DFT results

compound  space group  system  functional  remark  transition level above valence band (-2/-4) [eV]  transition level below conduction band (-2/-4) [eV]
Sr₄Ta₂O₉  #176  vanadium at the tantalum position  r2SCAN with HSE06 band edges  further charges may be stable  5.16  0.73